| formula | symmetry | system | method | result |
|---|---|---|---|---|
| InBP2 | P3m1 | uniaxial strain ε = +1% along [0001] | r2SCAN meta-GGA | electronic DOS in a window of about ±0.2 eV centered on the Fermi energy 0.060 states/eV per atom; E_strained − E_unstrained 1.473 meV atom⁻¹; axial stress under uniaxial loading (tensile positive) 2.486 GPa |
| SrHfZn2 | P4/mmm | uniaxial strain ε = -2% along [001] | DFT (PBE) | electronic DOS in a window of about ±0.2 eV centered on the Fermi energy 0.647 states/eV per atom; E_strained − E_unstrained 1.709 meV atom⁻¹; axial stress under uniaxial loading (tensile positive) -1.074 GPa |
| Pt2Ni2GeSi3 | Pm | +1.6% biaxial strain in the (001) plane, other dimensions held | optB88-vdW | electronic DOS in a window of about ±0.2 eV centered on the Fermi energy 0.245 states/eV per atom |
| Cu2NiSn | Fm-3m | - | r2SCAN meta-GGA | electronic DOS in a window of about ±0.2 eV centered on the Fermi energy 0.404 states/eV per atom; mean carrier speed at the Fermi energy 7.945 10⁵ m/s |